Sn2Ge2S4Te3Se, sheet by PET-MAD-S 1.6 (machine-learned potential) -> mixing energy relative to isostructural SnGeS$_2$Se$_2$ and SnGeS$_2$Te$_2$ sheets 4.687 meV atom⁻¹